crystal, case, theory, remark, result
"h-BN monolayer, free-standing, with a 21.8° tilt grain boundary of 5- and 7-membered rings with like-atom N-N bonds, and one Li atom", TS for passing through the sheet, r2SCAN+rVV10, -, deformation energy of the sheet 4.00 eV
hydroxylated monoclinic ZrO2(-111) facet bearing 4.5 bridging OH groups per square nanometer, "HfCl4 adsorbed on a full inhibitor layer of butanal (bound by butanal + H* → C4H9O*; 3.0 per nm²), less one molecule per cell,, A = 1.33 nm² per cell", HSE06-D3(BJ)//r2SCAN+rVV10, not checked against measurements; includes a rearrangement of the surface, "molecular E_ads, negative for exothermic adsorption -3.34 eV"
the reaction Ir(C2H4)2(acac)* → Ir(C2H4)2* + acac* on Ir(111), acac: acetylacetonate, RPBE//rev-vdW-DF2, this method puts whole depositions too far uphill, "surface reaction energy ΔE, each adsorbate in its own cell -0.75 eV"
an isolated pair of neutral V and I atoms, "lowest electronic state found, head-on collision, by centre-of-mass energy", scalar-relativistic r2SCAN, not checked against measurements; r2SCAN's free V atom has a configuration that isn't the lowest in CCSD(T), r_min at 1 eV 1.929 Å; r_min at 3 eV 1.847 Å; r_min at 10 eV 1.670 Å; r_min at 30 eV 1.434 Å; r_min at 100 eV 1.137 Å